First-principles data

Compound; System; Theory; Remark; Quadrupole coupling C_Q of ¹⁷O [MHz]
non-crystalline InGaZnO4 formed by cooling at 3 kelvin per picosecond; O atom (bonded to 2 In and 2 Zn at 2.03 to 2.14 Å), quenched structure 1, no defects; r2SCAN with semicore states; "such values missed their lab check; a learned potential made the glass; the sign means little, as η is near 1"; 1.44